Calculated properties

crystal; space group; system; method; remark; result; experimental value
SnLi₈GeO₈; No. 38; +4.5% shear strain between [010] and [001]; r2SCAN; -; "mean distance to the nearest neighbour 1.879 Å; shortest distance from Ge to its first shell of neighbours 1.768 Å; longest distance from Ge to its first shell of neighbours 1.783 Å"; -
Ba₂SiO₄; No. 11; -3.6% biaxial strain in the (100) plane; HSE06; -; "theoretical smallest direct gap 6.231 eV; mean in-plane stress, positive in tension -3.232 GPa"; -
indium phosphide InP; -; +6.75% shear strain between [001] and [110]; PBEsol; -; mean electron effective mass 0.04 m_e; unstrained InP (F-43m): electron mass 0.078 m_e (298 K)
tantalum gallium phosphide Ta₈GaP₃; No. 89; -; SevenNet-l3i5 (machine-learned potential); -; lowest optical phonon at the zone centre (negative if imaginary) 60.33 cm⁻¹; -
OF₂; No. 136; -; vdW-DF3-opt2; -; theoretical band gap 0.66 eV; -
magnesium lead zinc telluride MgPb₂ZnTe₄; No. 25; -; vdW-DF3-opt2; doubtful; hole mass (harmonic mean over directions) 0.420 m_e; -
Ge₅SnS₅Se; No. 156; -4.5% biaxial strain in the (10-10) plane; PBEsol; doubtful: the cells may differ in a second way, such as a distortion that only some of them made, so their differences needn't come from the stated change; "density 5.043 g/cm³; mean distance to the nearest neighbour 2.530 Å; shortest distance from Sn to its first shell of neighbours 2.694 Å; longest distance from Sn to its first shell of neighbours 2.843 Å; strain normal to the (10-10) plane 6.420 %"; -
UNTe; No. 129; -; LDA (VWN); -; "density of states within about 0.2 eV of the Fermi level 1.733 states/eV per atom; spin polarisation near the Fermi level 96.28 %; largest spin moment on one atom 1.048 μB"; -
rubidium titanium bromide RbTiBr₃; No. 194; -2.4% biaxial strain in the (11-20) plane, other dimensions held; PBEsol; -; "mean distance to the nearest neighbour 2.793 Å; shortest distance from Rb to its first shell of neighbours 3.501 Å; longest distance from Rb to its first shell of neighbours 3.782 Å"; -
monoclinic NbAlO₄; -; -; r2SCAN; doubtful; hole mass (harmonic mean over directions) 2.930 m_e; -
C₃H₆N₆O₅; No. 14; at 6 GPa; HSE06+D3(BJ); doubtful; mean electron effective mass 4.95 m_e; -
orthorhombic Bi₂Se₃; No. 62; -0.75% uniaxial strain along [010]; PBEsol; -; mean electron effective mass 0.19 m_e; unstrained Bi2Se3 (R-3m): electron mass 0.155 m_e
Co-Pd-Au-Sn compound CoPd₃Au₂Sn₈; No. 6; -; HSE06; doubtful: it includes the strain energy of another functional's geometry; formation energy -0.30 eV/atom; -
Y-Pd-Mg compound YPd₂Mg₃; No. 191; -; LDA; -; density of states within about 0.2 eV of the Fermi level 0.582 states/eV per atom; -
CaSiF₆; No. 148; -; PET-MAD-S 1.6 (machine-learned potential); -; volume 13.4 Å³/atom; -
Ba2Zn2Sn; C2/c; -; SevenNet-0 (machine-learned potential); -; formation energy -0.45 eV/atom; -
TaCo; P4/mmm; on the lattice of TaPd; HSE06; -; "elastic constant C44 65.25 GPa; largest spin moment on one atom 1.917 μB"; -
AuCuSb2O2Se2; P-4m2; -; HSE06; doubtful: it includes the strain energy of another functional's geometry; formation energy -0.51 eV/atom; -
Na₃TeF; No. 221; -; HSE06; -; theoretical band gap 3.11 eV; -
NbVN2; Pmm2; +1% uniaxial strain along [010]; TPSS; -; density of states within about 0.2 eV of the Fermi level 0.126 states/eV per atom; -
Pt-Ni-Cu-Al compound PtNiCu₂Al₆; No. 156; -; r2SCAN; -; "lattice constant a 4.136 Å; lattice constant c 9.918 Å; density 6.134 g/cm³; mean distance to the nearest neighbour 2.435 Å; shortest distance from Pt to its first shell of neighbours 2.489 Å; longest distance from Pt to its first shell of neighbours 2.854 Å"; -
Re-Ir compound ReIr₃; No. 194; -; HISS; -; theoretical band gap 0.00 eV; -
K2CoAs2; Cmcm; -; PBE; -; largest spin moment on one atom 1.090 μB; -
bismuth ruthenium aluminum oxide Bi₂RuAlO₆; No. 148; +1.5% biaxial strain in the (0001) plane, other dimensions held; revTPSS; -; net magnetic moment 0.10 μB/atom; -